r2SCAN meta-GGA predicts that Ag1 As2 Hf6 in P-62m, hexagonal has a reflectance (450 nm) of 49 %, a reflectance (550 nm) of 54 %, a reflectance (633 nm) of 55 % and a reflectance (650 nm) of 55 %.